With r2SCAN meta-GGA, we obtain for a regular Si-O bond near the interface of SiO2 on Si(001) (0.7 Å into the amorphous SiO2 from interface 1, total charge 0, reaction: among the atoms of Si-O + H2, a step that breaks H-H and forms Si-H and O-H) (remark: one path at one site in one model; not checked against measurements) an energy of the initial state relative to the neutral site alone and H2 in the gas of 0.27 eV and an energy of the final state relative to the neutral site alone and H2 in the gas of 1.98 eV.

Calculations on oxygen vacancy near the a-HfO2/a-In3GaZn2O8 interface (1.4 Å into the amorphous HfO2 from interface 2, total charge 0, reaction: the O vacancy + H2 → 2 H on its cations) with HISS (remark: one path at one site in one model; not checked against measurements) yield an energy of the initial state relative to the neutral site alone and H2 in the gas of 0.95 eV, an energy of the transition state relative to the neutral site alone and H2 in the gas of 1.18 eV and an energy of the final state relative to the neutral site alone and H2 in the gas of -0.28 eV.

Calculations on oxygen vacancy near the a-SiO2/a-InGaZnO4 interface (3.1 Å into the amorphous InGaZnO4 from interface 2, total charge 0, reaction: the O vacancy + H2 → 2 H on its cations) with r2SCAN meta-GGA (remark: one path at one site in one model; an end point may not be fully relaxed; the path dips below its start; the reactants have a lower arrangement; not checked against measurements) yield an energy of the initial state relative to the neutral site alone and H2 in the gas of 1.16 eV.

Calculations on an O vacancy near the interface of amorphous Al2O3 on amorphous InGa3Zn2O8 (1.2 Å into the amorphous Al2O3 from interface 1, total charge 0, reaction: the O vacancy + H2 → 2 H on its cations) with r2SCAN meta-GGA (remark: one path at one site in one model; not checked against measurements) yield an energy of the initial state relative to the neutral site alone and H2 in the gas of 0.67 eV and an energy of the transition state relative to the neutral site alone and H2 in the gas of 1.21 eV.

Calculations on oxygen vacancy near the a-Al2O3/a-In3GaZn2O8 interface (2.6 Å into the amorphous In3GaZn2O8 from interface 1, total charge 0, reaction: the O vacancy + H2 → 2 H on its cations) with HSE06 hybrid DFT (remark: one path at one site in one model; the reactants have a lower arrangement; not checked against measurements) yield an energy of the initial state relative to the neutral site alone and H2 in the gas of 1.30 eV.

Calculations on intact Si–Si bond close to the Si4O5N2/Si(001) interface (1.0 Å into the Si from interface 1, total charge 0, reaction: Si-Si + H2 → Si-H + H-Si) with RPBE (remark: one path at one site in one model; not checked against measurements) yield an energy of the initial state relative to the neutral site alone and H2 in the gas of 0.19 eV, an energy of the transition state relative to the neutral site alone and H2 in the gas of 2.39 eV and an energy of the final state relative to the neutral site alone and H2 in the gas of 0.84 eV.

Calculations on non-defect Ga-O bond near the interface of a-InGaZn4O7 covered by a-HfO2 (2.1 Å into the amorphous InGaZn4O7 from interface 1, total charge 0, reaction: Ga-O + H2 → Ga-H + H-O) with HSE06 hybrid DFT (remark: one path at one site in one model; not checked against measurements) yield an energy of the initial state relative to the neutral site alone and H2 in the gas of 1.16 eV and an energy of the transition state relative to the neutral site alone and H2 in the gas of 1.43 eV.